First-principles data

| formula | system | method | remark | solution energy E_sol (gas-phase reference, negative = bound) [eV] |
|---|---|---|---|---|
| a-SiN:H ([H] = 20 at.%, cell composition Si44N62H26) | one Xe atom, deepest energy well in a single cell, centered 2.87 Å from the closest atom of the undisturbed matrix, with a closest contact of 2.88 Å between Xe and H | rev-vdW-DF2 on r2SCAN+rVV10 geometries | not checked against measurements; the glass is a bond-switching model | -0.48 |